compound	case	functional	remark	result
the reaction Ta(NH)Br2* → TaNBr2* + H* on N-terminated ε-TaN(10-11)	-	RPBE//rev-vdW-DF2	this method puts whole depositions too far uphill	reaction energy with each species adsorbed separately -0.64 eV
Zn(C2H5)(acac)(ads) on Co(0001)	acac: acetylacetonate	optB88-vdW//rev-vdW-DF2	the same calculation in rev-vdW-DF2 missed its lab check on binding energies; a bond is so stretched that an adsorbate may be little more than its pieces; some starts fell apart, so it may be short-lived	Gibbs adsorption energy within the harmonic approximation at 200 °C and 10 Pa -0.26 eV; Gibbs adsorption energy within the harmonic approximation at 300 °C and 10 Pa 0.04 eV; Gibbs adsorption energy within the harmonic approximation at 400 °C and 10 Pa 0.35 eV